Relaxed structures from a DFT study of CH3C(C)NH2 adsorbed on Co/Si-terminated CoSi2(110)

They can include metastable forms and reference structures, such as a clean host or a free molecule. Learned potentials proposed many of the starting structures, and made any amorphous part.

A slab (C3Co30H5NSi60), relaxed in rev-vdW-DF2 with the first 54 atoms held:
99
Lattice="11.3475 0 0 -3.7825 10.6985 0 0 0 25" pbc="T T F"
Co 0 0 6
Si 6.935 0.446 6
Si 9.456 1.337 6
Co 5.043 1.783 6
Si 0.63 2.229 6
Si 3.152 3.12 6
Co -1.261 3.566 6
Si 5.674 4.012 6
Si 8.195 4.904 6
Co 3.783 5.349 6
Si -0.63 5.795 6
Si 1.891 6.687 6
Co -2.522 7.132 6
Si 4.413 7.578 6
Si 6.935 8.47 6
Co 2.522 8.915 6
Si -1.891 9.361 6
Si 0.63 10.253 6
Si 1.261 0.446 7.891
Co 8.195 0.892 7.891
Si 3.783 1.337 7.891
Si 6.304 2.229 7.891
Co 1.891 2.675 7.891
Si 8.826 3.12 7.891
Si 0 4.012 7.891
Co 6.935 4.458 7.891
Si 2.522 4.904 7.891
Si 5.043 5.795 7.891
Co 0.63 6.241 7.891
Si 7.565 6.687 7.891
Si -1.261 7.578 7.891
Co 5.674 8.024 7.891
Si 1.261 8.47 7.891
Si 3.782 9.361 7.891
Co -0.63 9.807 7.891
Si 6.304 10.253 7.891
Co 0 0 9.783
Si 6.935 0.446 9.783
Si 9.456 1.337 9.783
Co 5.043 1.783 9.783
Si 0.63 2.229 9.783
Si 3.152 3.12 9.783
Co -1.261 3.566 9.783
Si 5.674 4.012 9.783
Si 8.195 4.904 9.783
Co 3.783 5.349 9.783
Si -0.63 5.795 9.783
Si 1.891 6.687 9.783
Co -2.522 7.132 9.783
Si 4.413 7.578 9.783
Si 6.935 8.47 9.783
Co 2.522 8.915 9.783
Si -1.891 9.361 9.783
Si 0.63 10.253 9.783
Co 8.151 0.913 11.633
Co 1.899 2.66 11.6
Co 6.941 4.453 11.633
Co 0.638 6.221 11.644
Co -0.635 9.811 11.649
Si 1.245 0.439 11.724
Si 8.84 3.127 11.699
Si -0.004 3.994 11.699
Si 2.542 4.897 11.691
Si 5.048 5.785 11.69
Si 7.584 6.681 11.688
Si -1.251 7.588 11.703
Co 5.7 8.023 11.655
Si 1.266 8.444 11.682
Si 3.807 9.371 11.652
Si 6.278 10.275 11.669
Si 3.814 1.361 11.761
Si 6.248 2.239 11.763
Si 0.742 10.235 13.426
Co 11.243 0.056 13.537
Si 0.673 2.265 13.544
Si 3.038 3.143 13.518
Si -0.629 5.797 13.529
Si 1.943 6.696 13.51
Co 8.824 7.121 13.539
Si 4.434 7.534 13.531
Co 2.611 8.918 13.495
Si 6.95 0.481 13.594
Si 9.359 1.349 13.559
Co 10.091 3.548 13.576
Si 5.772 4.064 13.572
Si 8.202 4.896 13.55
Co 3.816 5.306 13.573
Si 6.973 8.508 13.555
Si -1.919 9.397 13.631
Co 5.016 1.89 13.737
C -0.601 10.179 14.734
C 3.214 0.445 15.674
N 4.424 1.285 15.712
H 5.23 0.753 16.066
H 4.297 2.092 16.332
H 1.236 0.232 16.463
H 1.873 1.897 16.517
C 2.14 0.831 16.634
H 2.475 0.686 17.676

A slab (C3Co30H5NSi60), relaxed in rev-vdW-DF2 with the first 54 atoms held:
99
Lattice="11.3475 0 0 -3.7825 10.6985 0 0 0 25" pbc="T T F"
Co 0 0 6
Si 6.935 0.446 6
Si 9.456 1.337 6
Co 5.043 1.783 6
Si 0.63 2.229 6
Si 3.152 3.12 6
Co -1.261 3.566 6
Si 5.674 4.012 6
Si 8.195 4.904 6
Co 3.783 5.349 6
Si -0.63 5.795 6
Si 1.891 6.687 6
Co -2.522 7.132 6
Si 4.413 7.578 6
Si 6.935 8.47 6
Co 2.522 8.915 6
Si -1.891 9.361 6
Si 0.63 10.253 6
Si 1.261 0.446 7.891
Co 8.195 0.892 7.891
Si 3.783 1.337 7.891
Si 6.304 2.229 7.891
Co 1.891 2.675 7.891
Si 8.826 3.12 7.891
Si 0 4.012 7.891
Co 6.935 4.458 7.891
Si 2.522 4.904 7.891
Si 5.043 5.795 7.891
Co 0.63 6.241 7.891
Si 7.565 6.687 7.891
Si -1.261 7.578 7.891
Co 5.674 8.024 7.891
Si 1.261 8.47 7.891
Si 3.782 9.361 7.891
Co -0.63 9.807 7.891
Si 6.304 10.253 7.891
Co 0 0 9.783
Si 6.935 0.446 9.783
Si 9.456 1.337 9.783
Co 5.043 1.783 9.783
Si 0.63 2.229 9.783
Si 3.152 3.12 9.783
Co -1.261 3.566 9.783
Si 5.674 4.012 9.783
Si 8.195 4.904 9.783
Co 3.783 5.349 9.783
Si -0.63 5.795 9.783
Si 1.891 6.687 9.783
Co -2.522 7.132 9.783
Si 4.413 7.578 9.783
Si 6.935 8.47 9.783
Co 2.522 8.915 9.783
Si -1.891 9.361 9.783
Si 0.63 10.253 9.783
Co 8.195 0.889 11.642
Co 1.895 2.669 11.622
Co 0.632 6.243 11.65
Co -0.634 9.814 11.619
Si 1.249 0.441 11.707
Si 3.794 1.341 11.707
Si 6.292 2.222 11.694
Si 8.829 3.115 11.672
Si 0.002 4.011 11.707
Co 6.949 4.454 11.663
Si 2.526 4.901 11.711
Si 5.049 5.796 11.674
Si 7.556 6.687 11.672
Si -1.264 7.584 11.709
Co 5.658 8.027 11.657
Si 1.259 8.472 11.71
Si 3.775 9.362 11.678
Si 6.317 10.257 11.693
Si 6.941 0.479 13.539
Si 9.452 1.301 13.537
Si 0.66 2.241 13.539
Si 3.128 3.109 13.536
Co 10.049 3.501 13.529
Si 5.689 3.985 13.527
Co 3.855 5.33 13.534
Si -0.655 5.784 13.539
Co 8.753 7.157 13.53
Si 6.91 8.492 13.529
Co 2.555 8.976 13.536
Si -1.861 9.374 13.54
Si 0.594 10.237 13.54
Co 5.044 1.779 13.581
Si 8.239 4.916 13.568
Si 1.91 6.694 13.555
Si 4.38 7.571 13.569
Co -3.782 10.697 13.581
C 0.634 6.22 14.807
C 0.644 6.147 16.182
H -1.28 5.425 16.403
H 2.637 6.934 16.39
N -0.438 5.729 16.885
C 1.842 6.507 17.012
H 2.24 5.61 17.514
H 1.573 7.239 17.79
H -0.41 5.648 17.893

A slab (C3Co30H5NSi60), relaxed in rev-vdW-DF2 with the first 54 atoms held:
99
Lattice="11.3475 0 0 -3.7825 10.6985 0 0 0 25" pbc="T T F"
Co 0 0 6
Si 6.935 0.446 6
Si 9.456 1.337 6
Co 5.043 1.783 6
Si 0.63 2.229 6
Si 3.152 3.12 6
Co -1.261 3.566 6
Si 5.674 4.012 6
Si 8.195 4.904 6
Co 3.783 5.349 6
Si -0.63 5.795 6
Si 1.891 6.687 6
Co -2.522 7.132 6
Si 4.413 7.578 6
Si 6.935 8.47 6
Co 2.522 8.915 6
Si -1.891 9.361 6
Si 0.63 10.253 6
Si 1.261 0.446 7.891
Co 8.195 0.892 7.891
Si 3.783 1.337 7.891
Si 6.304 2.229 7.891
Co 1.891 2.675 7.891
Si 8.826 3.12 7.891
Si 0 4.012 7.891
Co 6.935 4.458 7.891
Si 2.522 4.904 7.891
Si 5.043 5.795 7.891
Co 0.63 6.241 7.891
Si 7.565 6.687 7.891
Si -1.261 7.578 7.891
Co 5.674 8.024 7.891
Si 1.261 8.47 7.891
Si 3.782 9.361 7.891
Co -0.63 9.807 7.891
Si 6.304 10.253 7.891
Co 0 0 9.783
Si 6.935 0.446 9.783
Si 9.456 1.337 9.783
Co 5.043 1.783 9.783
Si 0.63 2.229 9.783
Si 3.152 3.12 9.783
Co -1.261 3.566 9.783
Si 5.674 4.012 9.783
Si 8.195 4.904 9.783
Co 3.783 5.349 9.783
Si -0.63 5.795 9.783
Si 1.891 6.687 9.783
Co -2.522 7.132 9.783
Si 4.413 7.578 9.783
Si 6.935 8.47 9.783
Co 2.522 8.915 9.783
Si -1.891 9.361 9.783
Si 0.63 10.253 9.783
Co 8.197 0.893 11.65
Co 6.932 4.464 11.619
Co 0.63 6.238 11.641
Co 5.677 8.018 11.621
Si 1.267 0.447 11.674
Si 3.774 1.337 11.671
Si 6.301 2.234 11.709
Co 1.875 2.679 11.657
Si 8.824 3.122 11.71
Si -0.007 4.013 11.678
Si 2.534 4.908 11.693
Si 5.032 5.79 11.707
Si 7.577 6.69 11.707
Si -1.273 7.571 11.694
Si 1.264 8.464 11.673
Si 3.785 9.36 11.707
Co -0.616 9.803 11.664
Si 6.308 10.25 11.711
Si 6.91 0.436 13.539
Co 4.97 1.807 13.53
Si 3.127 3.143 13.529
Co -1.228 3.627 13.536
Si 5.703 4.024 13.54
Si 8.159 4.888 13.54
Si -0.623 5.828 13.54
Si 1.886 6.651 13.537
Si 4.443 7.59 13.539
Si 6.91 8.458 13.536
Co 2.485 8.851 13.53
Si -1.876 9.334 13.526
Co -3.711 10.68 13.534
Si 9.474 1.345 13.556
Si 0.597 2.222 13.569
Co 3.782 5.348 13.581
Co -2.521 7.128 13.581
Si 0.674 10.266 13.568
C 8.195 0.88 14.808
C 8.19 0.841 16.183
H 6.258 0.14 16.402
H 10.206 1.571 16.388
N 7.102 0.439 16.884
C 9.376 1.233 17.018
H 9.721 0.377 17.62
H 9.108 2.047 17.711
H 7.113 0.399 17.896

A slab (C3Co30H5NSi60), relaxed in rev-vdW-DF2 with the first 54 atoms held:
99
Lattice="11.3475 0 0 -3.7825 10.6985 0 0 0 25" pbc="T T F"
Co 0 0 6
Si 6.935 0.446 6
Si 9.456 1.337 6
Co 5.043 1.783 6
Si 0.63 2.229 6
Si 3.152 3.12 6
Co -1.261 3.566 6
Si 5.674 4.012 6
Si 8.195 4.904 6
Co 3.783 5.349 6
Si -0.63 5.795 6
Si 1.891 6.687 6
Co -2.522 7.132 6
Si 4.413 7.578 6
Si 6.935 8.47 6
Co 2.522 8.915 6
Si -1.891 9.361 6
Si 0.63 10.253 6
Si 1.261 0.446 7.891
Co 8.195 0.892 7.891
Si 3.783 1.337 7.891
Si 6.304 2.229 7.891
Co 1.891 2.675 7.891
Si 8.826 3.12 7.891
Si 0 4.012 7.891
Co 6.935 4.458 7.891
Si 2.522 4.904 7.891
Si 5.043 5.795 7.891
Co 0.63 6.241 7.891
Si 7.565 6.687 7.891
Si -1.261 7.578 7.891
Co 5.674 8.024 7.891
Si 1.261 8.47 7.891
Si 3.782 9.361 7.891
Co -0.63 9.807 7.891
Si 6.304 10.253 7.891
Co 0 0 9.783
Si 6.935 0.446 9.783
Si 9.456 1.337 9.783
Co 5.043 1.783 9.783
Si 0.63 2.229 9.783
Si 3.152 3.12 9.783
Co -1.261 3.566 9.783
Si 5.674 4.012 9.783
Si 8.195 4.904 9.783
Co 3.783 5.349 9.783
Si -0.63 5.795 9.783
Si 1.891 6.687 9.783
Co -2.522 7.132 9.783
Si 4.413 7.578 9.783
Si 6.935 8.47 9.783
Co 2.522 8.915 9.783
Si -1.891 9.361 9.783
Si 0.63 10.253 9.783
Co 8.197 0.886 11.649
Co 1.895 2.667 11.64
Co 0.631 6.246 11.636
Co 5.675 8.02 11.618
Co -0.636 9.808 11.62
Si 1.248 0.439 11.697
Si 3.809 1.334 11.713
Si 6.3 2.231 11.699
Si 8.828 3.123 11.688
Si 0 4.011 11.688
Co 6.932 4.468 11.651
Si 2.526 4.903 11.702
Si 5.013 5.799 11.713
Si 7.582 6.696 11.696
Si -1.274 7.579 11.693
Si 1.272 8.485 11.707
Si 3.771 9.343 11.706
Si 6.322 10.251 11.692
Si 6.955 0.448 13.534
Si 9.505 1.321 13.518
Si 0.626 2.196 13.531
Si 3.132 3.104 13.54
Co -1.256 3.568 13.544
Si 5.676 4.027 13.53
Si 8.224 4.945 13.519
Si -0.653 5.821 13.532
Si 1.846 6.677 13.546
Si 6.699 8.387 13.55
Co 5.064 1.797 13.586
Co 3.758 5.339 13.589
Co -2.533 7.194 13.598
Si 4.421 7.576 13.628
Co 2.524 8.912 13.577
Si -1.64 9.452 13.578
Si 0.633 10.255 13.621
Co -3.758 10.641 13.6
C -3.151 8.914 14.6
C 8.178 8.895 16.027
H 6.263 8.19 16.171
H -1.13 8.659 16.614
H -1.684 10.337 16.563
N 7.094 8.493 16.69
C -1.985 9.315 16.84
H 7.073 8.474 17.704
H -2.19 9.279 17.919

A slab (C3Co30H5NSi60), relaxed in rev-vdW-DF2 with the first 54 atoms held:
99
Lattice="11.3475 0 0 -3.7825 10.6985 0 0 0 25" pbc="T T F"
Co 0 0 6
Si 6.935 0.446 6
Si 9.456 1.337 6
Co 5.043 1.783 6
Si 0.63 2.229 6
Si 3.152 3.12 6
Co -1.261 3.566 6
Si 5.674 4.012 6
Si 8.195 4.904 6
Co 3.783 5.349 6
Si -0.63 5.795 6
Si 1.891 6.687 6
Co -2.522 7.132 6
Si 4.413 7.578 6
Si 6.935 8.47 6
Co 2.522 8.915 6
Si -1.891 9.361 6
Si 0.63 10.253 6
Si 1.261 0.446 7.891
Co 8.195 0.892 7.891
Si 3.783 1.337 7.891
Si 6.304 2.229 7.891
Co 1.891 2.675 7.891
Si 8.826 3.12 7.891
Si 0 4.012 7.891
Co 6.935 4.458 7.891
Si 2.522 4.904 7.891
Si 5.043 5.795 7.891
Co 0.63 6.241 7.891
Si 7.565 6.687 7.891
Si -1.261 7.578 7.891
Co 5.674 8.024 7.891
Si 1.261 8.47 7.891
Si 3.782 9.361 7.891
Co -0.63 9.807 7.891
Si 6.304 10.253 7.891
Co 0 0 9.783
Si 6.935 0.446 9.783
Si 9.456 1.337 9.783
Co 5.043 1.783 9.783
Si 0.63 2.229 9.783
Si 3.152 3.12 9.783
Co -1.261 3.566 9.783
Si 5.674 4.012 9.783
Si 8.195 4.904 9.783
Co 3.783 5.349 9.783
Si -0.63 5.795 9.783
Si 1.891 6.687 9.783
Co -2.522 7.132 9.783
Si 4.413 7.578 9.783
Si 6.935 8.47 9.783
Co 2.522 8.915 9.783
Si -1.891 9.361 9.783
Si 0.63 10.253 9.783
Co 8.192 0.899 11.641
Co 1.89 2.68 11.647
Co 6.94 4.456 11.62
Co 0.629 6.244 11.618
Co 5.673 8.019 11.638
Co -0.628 9.796 11.649
Si 1.258 0.443 11.689
Si 3.787 1.335 11.7
Si 6.277 2.232 11.713
Si 8.839 3.128 11.697
Si -0.017 4.014 11.692
Si 2.533 4.921 11.706
Si 5.032 5.779 11.707
Si 7.579 6.685 11.694
Si -1.278 7.569 11.696
Si 1.291 8.466 11.713
Si 3.778 9.362 11.702
Si 6.304 10.254 11.688
Si 6.953 0.463 13.539
Si 9.463 1.371 13.53
Si 0.583 2.246 13.519
Si 3.128 3.117 13.535
Si -0.397 5.882 13.549
Si 4.454 7.587 13.544
Si 6.96 8.444 13.531
Si -1.917 9.321 13.521
Si 0.625 10.237 13.532
Co 7.561 10.697 13.544
Co 5.022 1.77 13.587
Co 10.063 3.624 13.598
Si 5.671 4.01 13.621
Si 7.943 4.815 13.579
Co 3.78 5.352 13.577
Si 1.883 6.689 13.628
Co 8.838 7.07 13.6
Co 2.545 8.927 13.589
C -1.891 5.346 14.6
C -1.865 5.349 16.027
H 0.04 6.08 16.17
H 8.07 3.849 16.595
H 7.425 5.494 16.583
N -0.785 5.762 16.69
C 8.311 4.894 16.841
H -0.757 5.766 17.704
H 8.5 4.976 17.92
